Computed values

Task: estimate the r2SCAN+rVV10 result for C$_{14}$H$_{14}$ClNO$_5$ in P2$_1$, #4.
Answer: electron mass parallel to the b-axis 6.2 m_0

Q: What does r2SCAN+U+rVV10 give for calcium iron iodide (CaFe$_2$I$_8$) in C2/m, #12?
A: The electron mass parallel to the b-axis is 2.4 m_0, the effective mass of electrons at an angle of 14° to the crystallographic c axis is 18 m_0 and the effective mass of electrons at an angle of 14° to the normal of the (100) plane is 26 m_0.

Q: What does r2SCAN+U give for Na5CoO2(CO3) in P2?
A: The electron mass parallel to the b-axis is 0.56 m_0 and the electron effective mass along a is 1.2 m_0.

Q: What does DFT (r2SCAN) give for calcium titanium oxide (Ca$_4$Ti$_3$O$_{10}$) in I4/mmm, #139?
A: The electron effective mass in the ab plane is 0.44 m_0.

Task: estimate the r2SCAN+U+rVV10 result for potassium calcium manganese chloride (K$_3$CaMn$_2$Cl$_9$) in P$\bar{3}$m1, #164.
Answer: electron effective mass in the ab plane 4.2 m_0 and electron effective mass along the c axis 31 m_0

Q: What does DFT (r2SCAN) give for gadolinium yttrium oxide (Gd$_7$YO$_{12}$) in I2$_1$2$_1$2$_1$, #24?
A: The electron effective mass along the c axis is 0.64 m_0, the electron mass parallel to the b-axis is 0.64 m_0 and the electron effective mass along a is 0.65 m_0.

Q: What does r2SCAN+U give for strontium iron oxide (Sr$_3$Fe$_2$O$_5$) in Immm, #71?
A: The electron effective mass along a is 0.24 m_0 and the electron mass parallel to the b-axis is 0.75 m_0.

Q: What does r2SCAN+rVV10 give for potassium zirconium sulfide (K$_2$ZrS$_4$) in Pbca, #61?
A: The electron mass parallel to the b-axis is 5.0 m_0, the electron effective mass along a is 5.3 m_0 and the electron effective mass along the c axis is 15 m_0.

Q: What does DFT (r2SCAN) give for NaTlBaO3 in C2/c?
A: The electron mass parallel to the b-axis is 0.36 m_0, the effective mass of electrons at an angle of 17° to the crystallographic c axis is 0.40 m_0 and the effective mass of electrons at an angle of 17° to the normal of the (100) plane is 0.45 m_0.

Q: What does DFT (r2SCAN) give for SrAu2F8 in Pnnm?
A: The electron effective mass along the c axis is 2.4 m_0 and the electron effective mass along a is 18 m_0.

Task: estimate the r2SCAN+rVV10 result for Cs2La2PaS6 in C2/m.
Answer: electron mass 14° off the [101] direction 1.4 m_0, electron mass parallel to the b-axis 2.8 m_0 and electron mass 5° off the [10$\bar{1}$] direction 3.2 m_0

Task: estimate the r2SCAN+rVV10 result for Cs$_5$Br$_4$F in I4, #79.
Answer: electron effective mass in the ab plane 0.41 m_0 and electron effective mass along the c axis 0.38 m_0

Task: estimate the DFT (r2SCAN) result for ThB$_{12}$H$_{12}$ in Cc, #9.
Answer: effective mass of electrons at an angle of 27° to the normal of the (100) plane 3.7 m_0, electron mass parallel to the b-axis 4.1 m_0 and electron mass 7° off the [10$\bar{1}$] direction 6.5 m_0

Q: What does DFT (r2SCAN) give for GdMoO$_4$F in P2$_1$/c, #14?
A: The electron effective mass m$_e$* at 7° from a is 2.8 m_0, the electron effective mass at 7° from the normal to the ab plane is 3.1 m_0 and the electron mass parallel to the b-axis is 34 m_0.

Task: estimate the DFT (r2SCAN) result for BiMgSc2O6 in R3.
Answer: electron effective mass in the ab plane 4.4 m_0 and electron effective mass along the c axis 33 m_0

Q: What does r2SCAN+rVV10 give for RbAuBr2 in R-3m?
A: The electron effective mass in the ab plane is 0.83 m_0 and the electron effective mass along the c axis is 0.40 m_0.

Task: estimate the r2SCAN+rVV10 result for moctezumite (PbUTe$_2$O$_8$).
Answer: electron mass parallel to the b-axis 9.0 m_0

Q: What does r2SCAN+rVV10 give for potassium promethium actinium selenide (K$_3$Pm$_2$AcSe$_6$) in C2/m, #12?
A: The electron mass parallel to the b-axis is 0.48 m_0, the effective mass of electrons at an angle of 8° to the normal of the (100) plane is 0.52 m_0 and the effective mass of electrons at an angle of 8° to the crystallographic c axis is 0.71 m_0.

Task: estimate the DFT (r2SCAN) result for rubidium hexafluoroarsenate in R$\bar{3}$, #148.
Answer: electron effective mass in the ab plane 0.89 m_0 and electron effective mass along the c axis 0.97 m_0

Task: estimate the DFT (r2SCAN) result for RbH$_3$Cl$_4$ in R$\bar{3}$c, #167.
Answer: electron effective mass in the ab plane 0.43 m_0 and electron effective mass along the c axis 0.57 m_0

Task: estimate the r2SCAN+rVV10 result for potassium tin tribromide in Cmcm, #63.
Answer: electron effective mass along a 0.35 m_0, electron effective mass along the c axis 0.45 m_0 and electron mass parallel to the b-axis 1.8 m_0

Q: What does DFT (r2SCAN) give for lanthanum vanadium nitride (La$_2$V$_2$N$_5$) in P1, #1?
A: The electron effective mass m$_e$* at 2° from a is 1.1 m_0, the effective electron mass at 2° to the b* axis is 5.0 m_0 and the effective mass of electrons at an angle of 19° to the crystallographic c axis is 10 m_0.

Q: What does r2SCAN+rVV10 give for difluorophenol in P2$_1$2$_1$2$_1$, #19?
A: The electron effective mass along a is 3.9 m_0, the electron mass parallel to the b-axis is 4.9 m_0 and the electron effective mass along the c axis is 6.4 m_0.

Task: estimate the DFT (r2SCAN) result for lutetium copper oxide (LuCuO$_2$) in P6$_3$/mmc, #194.
Answer: electron effective mass in the ab plane 0.92 m_0 and electron effective mass along the c axis 0.49 m_0